AgF₄LiO₄V₂ (P2/c) by r²SCAN → average Bader volume per Li atom 3.1 Å³, average Bader volume per Ag atom 16.5 Å³, average Bader volume per V atom 6.5 Å³, average Bader volume per O atom 12.7 Å³, average Bader volume per F atom 13.3 Å³
CuIrTi₂ (P4/mmm) by r²SCAN → average Bader volume per Ti atom 9.8 Å³, average Bader volume per Ir atom 23.1 Å³, average Bader volume per Cu atom 15.7 Å³